[HISS+SOC] SnHg3Se4 (Pmn2_1, orthorhombic): calculated band gap = 1.40 eV
[DFT (r2SCAN)] Ta5Cu4Ge4(101) slab (I4/m, tetragonal), 6.9 Å film: calculated band gap = 0.00 eV
[DFT (r2SCAN)] HfWSi(100) slab (Pnma, orthorhombic), 10.3 Å film: calculated band gap = 0.00 eV
[DFT (PBEsol)] Co4NiPt4Cu (Cm, monoclinic): calculated band gap = 0.00 eV
[HISS] Mn2ZrWO8 (Cmmm), (010) surface, 10.5 Å film (remark: not the ground state): calculated band gap = 3.13 eV
[hybrid DFT (HSE06)] Ba2SrGaO (P4/mmm, tetragonal): calculated band gap = 0.00 eV
[hybrid DFT (HSE06)] LaNi2Zn5, (010) slab, about 7 Å thick (on the ordered crystal's own axes), with Hg for the outermost Zn: calculated band gap = 0.00 eV
[HISS] CaTiN2(100) slab (Pmmn, orthorhombic), 3.6 Å film: calculated band gap = 2.88 eV
[hybrid DFT (HSE06)] TaIr2Cu(100) slab (I4/mmm, tetragonal), 7.9 Å film: calculated band gap = 0.00 eV
[hybrid DFT (HSE06)] Mg3Hf3Zr (P6_3/m, hexagonal): calculated band gap = 0.00 eV
[hybrid DFT (HSE06)] HfTaVC2(11-20) slab (R3m, rhombohedral), 7.8 Å film: calculated band gap = 0.00 eV
[HSEsol+SOC] ZrWGe(001) slab (Pnma, orthorhombic), 12.4 Å film: calculated band gap = 0.00 eV
[WC] FeBi2F8 (C2/m), (110) surface, 11.5 Å film: calculated band gap = 0.20 eV
[hybrid DFT (HSE06)] caesium nickel bromide (CsNiBr3) (P6_3/mmc, hexagonal): calculated band gap = 3.44 eV
[r²SCAN+rVV10] MoRu2Ni2(110) slab (I4mm, tetragonal), 7.4 Å film: calculated band gap = 0.00 eV
[MS-PBEl] CsCuAs (P-1, triclinic): calculated band gap = 0.00 eV
[HSEsol] WPtAu(100) slab (P4/nmm, tetragonal), 4.2 Å film: calculated band gap = 0.00 eV
[HSEsol] Zr2InN(001) slab (Cmcm, orthorhombic), 9.2 Å film: calculated band gap = 0.00 eV
[hybrid DFT (HSE06)] YSc2ZrSb2(100) slab (I4mm, tetragonal), 8.3 Å film: calculated band gap = 0.00 eV
[HSEsol] Sc4PS4 (I4/m, tetragonal): calculated band gap = 0.00 eV
[evGW0@r²SCAN] BeAg2SiSe4 (I-4, tetragonal): calculated band gap = 2.63 eV
[optB88-vdW] Ca2Pd3Sb2 (C2/m, monoclinic): calculated band gap = 0.00 eV
[DFT (PBEsol)] ScCo2 (P63/mmc): calculated band gap = 0.00 eV; vs expt.: ScCo2 (MgCu2 type, Fd-3m): band gap = 0 eV (a metal, no gap)
[DFT (PBEsol)] ZrCd(101) slab (P4/nmm, tetragonal), 8.7 Å film: calculated band gap = 0.00 eV
[vdW-DF2] SrPtZn (P6_3/mmc, hexagonal): calculated band gap = 0.00 eV
[DD-PBE0] CsBrClF (P6_3mc, hexagonal): calculated band gap = 6.78 eV
[HSE06+D3] Li2HfBr6 (P-31m, trigonal), two-dimensional crystal, 2 layers: calculated band gap = 4.53 eV
[OFR2] LaTl5S4(100) slab (C2/m, monoclinic), 16.6 Å film: calculated band gap = 1.21 eV
[vdW-DF3-opt2] LiCNS (Pnma), (010) surface, 3.6 Å film: calculated band gap = 4.50 eV
[BLYP] VSnGe (P3_212, trigonal): calculated band gap = 0.00 eV
[HSE12] dialuminum trisulfide (Al2S3) (C2/m, monoclinic): calculated band gap = 2.98 eV; vs expt.: Al2S3 (wurtzite): band gap = 4.1 eV (298 K)
[HSEsol] Cs2AgAuCl2Br4 (I4/mmm), (100) surface, 7.5 Å film: calculated band gap = 2.23 eV